Simulation summary

According to DFT-PBEsol, the scandium gallium aluminum nitride ScGaAlN3 (Imm2) (P = 2.5 GPa) has a maximum distance from N to its first-shell neighbors of 2.178 Å and a relative volume change of -1.074 %.